Calculated properties

MgAl$_{2}$GeO$_{6}$ (C2/c, #15), Ag on the Mg site, 1 out of 4; TM; net spin moment of the cell: 1 μB; largest spin moment on one atom: 0.435 μB
Ta$_{2}$NbRu$_{2}$Cu, (110) film, thickness of about 8 Å, with substitution of the outermost Ru by Co; HSE06; work function: 4.10 eV
Zn6InGa8 (R-3), (0001) surface, 9.4 Å film; HSE06; work function: 4.06 eV
TiRu$_{3}$Al$_{2}$, (010) film, approximately 13 Å thick, {110} in cubic notation; PBEsol; density of states within about 0.2 eV of the Fermi level: 0.796 states/eV per atom
chalcopyrite CuAlS$_{2}$, Ni on the Al site, 1 out of 8; HSE06 (remark: doubtful: the run may have ended in a false, metastable or unconverged electronic or spin state); calculated widest gap near the Fermi level: 1.549 eV; calculated gap between filled and empty levels: 0.000 eV; net spin moment of the cell: 1 μB; largest spin moment on one atom: 1.044 μB [observed: undoped CuAlS2 (chalcopyrite, I-42d): band gap = 3.5 eV]
MgLaGa$_{2}$Al (100) (I$\bar{4}$m2, #119), 6.5 Å thick; PBEsol; surface energy: 1.25 J/m2
HfRu2Ge (Fm-3m), (110) surface, 8.8 Å film; PBEsol; work function: 4.29 eV
FeNbF6 (Fm-3m), In substituting for Nb, 1 in 4; LDA; density of states within about 0.4 eV of the Fermi level: 0.534 states/eV per atom; spin polarisation near the Fermi level: -91.79 %; net spin moment of the cell: 14 μB; largest spin moment on one atom: 3.669 μB